Computed values

Compound  Symmetry  System  Method  Result
SrYRu2Si2  P4mm, No. 99  -  GGA-PBEsol  min. optical phonon freq. at Γ (imag. as negative) 111.2 cm⁻¹; 300 K lattice-scattering resistivity in the basal plane 73.41 micro-ohm cm; ρ_c (phonon-limited, 300 K) 48.08 micro-ohm cm; total EPC strength λ 0.361; electronic mean free path ℓ at 300 K 3.369 nm
V2Ir3In  P4/mmm, No. 123  -  vdW-DF2  min. optical phonon freq. at Γ (imag. as negative) 45.30 cm⁻¹
Hf2TiSiO8  I-4m2, No. 119  at 6 GPa  GGA-PBEsol  min. optical phonon freq. at Γ (imag. as negative) 79.42 cm⁻¹; average lattice thermal conductivity at 300 K 5.342 W/(m K); κ_L perpendicular to c at 300 K 5.350 W/(m K); c-axis lattice thermal conductivity at 300 K 5.327 W/(m K); average lattice thermal conductivity of the isotopically pure crystal at 300 K 5.354 W/(m K)
Ni3Sn4  C2/m  +1.2% shear strain between [010] and [100]  GGA-PBEsol  min. optical phonon freq. at Γ (imag. as negative) 96.00 cm⁻¹
rock-salt YN  -  +1.5% biaxial strain in the (001) plane  GGA-PBEsol  min. optical phonon freq. at Γ (imag. as negative) 126.0 cm⁻¹
Sc3As2Se  Immm, No. 71  -  HSE06  min. optical phonon freq. at Γ (imag. as negative) 113.2 cm⁻¹
Hg2ZnSe3  P3m1, No. 156  at 4 GPa  GGA-PBEsol  min. optical phonon freq. at Γ (imag. as negative) 12.41 cm⁻¹
MgSn4Se5  R-3m, No. 166  +1% biaxial strain in the (0001) plane, other dimensions held  r²SCAN  min. optical phonon freq. at Γ (imag. as negative) -34.07 cm⁻¹
BaBi  P-62m, No. 189  -  r²SCAN  min. optical phonon freq. at Γ (imag. as negative) 45.09 cm⁻¹
ordered Ti0.5Zr0.5WSi  I4mm, No. 107  -  MACE-MPA-0 (machine-learned potential)  min. optical phonon freq. at Γ (imag. as negative) 103.5 cm⁻¹
MgHg6Te7  R3m  +0.8% uniaxial strain along [0001]  PET-MAD-S 1.6+D3(BJ) (machine-learned potential)  min. optical phonon freq. at Γ (imag. as negative) 12.12 cm⁻¹
LaAu2ZnGa2  P-3m1, No. 164  -  SevenNet-0 (machine-learned potential)  min. optical phonon freq. at Γ (imag. as negative) 33.63 cm⁻¹
Mo2CGe  R3m  -  GGA-PBEsol  min. optical phonon freq. at Γ (imag. as negative) 136.6 cm⁻¹; 300 K lattice-scattering resistivity in the basal plane 36.50 micro-ohm cm; ρ_c (phonon-limited, 300 K) 57.53 micro-ohm cm; total EPC strength λ 1.015; electronic mean free path ℓ at 300 K 2.503 nm
TiGaAl  P-6m2, No. 187  -  GGA-PBEsol  min. optical phonon freq. at Γ (imag. as negative) 82.01 cm⁻¹
La4Se3O4  Amm2  -2.4% biaxial strain in the (010) plane  r²SCAN  min. optical phonon freq. at Γ (imag. as negative) 32.90 cm⁻¹; n_∞ (orientational average) 2.960
MoNiCu  P-6m2, No. 187  -  SevenNet-0 (machine-learned potential)  min. optical phonon freq. at Γ (imag. as negative) 30.60 cm⁻¹